crystal	symmetry	case	theory	remark	result	expt.
spinel ZnIn2O4	Fd-3m	-1% uniaxial strain along [111]	PBE	-	E_strain 0.822 meV per atom; σ_uniaxial (tensile > 0) -1.756 GPa	-
BaSiO3	Amm2	-	MACE-MPA-0 (machine-learned potential)	-	Voigt–Reuss–Hill shear modulus 49.97 GPa; VRH-averaged elastic modulus E 124.5 GPa; isotropic Poisson ratio (VRH) 0.246; longitudinal sound velocity vl (polycrystalline) 5.401 km/s; isotropic aggregate VS 3.136 km/s; θD from elastic constants 430.4 K	-
InSc2B2N5	R-3m, No. 166	-	PET-OMat-S (machine-learned potential)	without LO-TO splitting	ω_max(Γ) 705 cm⁻¹	-
VLuO3	Pm-3m, No. 221	at the lattice parameters of PrVO3	HSE06	-	theoretical bandgap energy 0.00 eV	-
MnFeNaO4	Imma, No. 74	uniaxially strained by -1.5% along [001]	PBE	-	theoretical bandgap energy 0.00 eV	-
MgGeN2	P3m1	-	PET-OMAD-S (machine-learned potential)	-	ΔHf -0.49 eV atom⁻¹	-
CsCl-type HgMn	Pm-3m, No. 221	+3% (111) biaxial strain	LDA	-	near-Fermi-level density of states (DOS, window half-width ≈ 0.4 eV) 0.650 states/eV per atom; maximum spin magnetic moment on a single atom 3.399 μB; E_strain 20.73 meV per atom; mean in-plane stress σ∥ (positive = tensile) 6.722 GPa	unstrained HgMn (Pm-3m): ordered moment 3.9 μB (for Mn, neutron diffraction)
Al2GaInP4	Cm, No. 8	-	HSE06@PBE	-	theoretical bandgap energy 2.17 eV	-
HfSSe	-	free-standing 2D crystal	HSE06	-	ionization energy 6.22 eV	-
WSnO5	Pm, No. 6	-	PET-OMat-S (machine-learned potential)	-	lowest Γ-point phonon frequency excluding acoustic modes (imaginary reported as negative) 51.43 cm⁻¹	-
AlGa2ScO6	Cm, No. 8	-0.75% (100) biaxial strain	MACE-MPA-0 (machine-learned potential)	-	E_strain 0.833 meV per atom; mean in-plane stress σ∥ (positive = tensile) -1.704 GPa	-
MnBaPSb	I4/mmm, No. 139	-	PBEsol	-	lattice constant a 4.159 Å; cell length c 23.02 Å; mass per unit volume 5.755 g/cc; avg. NN distance rNN 2.782 Å	-